DFT results

SevenNet-l3i5 (machine-learned potential) run on Fe3OsB8 [Amm2] finished: lowest optical phonon frequency at Γ (imaginary shown as negative) = 109.8 cm⁻¹
DFT (r2SCAN) run on ordered InP0.5As0.5 [R3m] finished: lowest optical phonon frequency at Γ (imaginary shown as negative) = 49.49 cm⁻¹